DFT results

Hf8Sn (I4/mmm), (100) surface, 14.2 Å film by GGA-PBEsol => mean density of states in a window of roughly ±0.2 eV centred on EF 1.122 states/eV per atom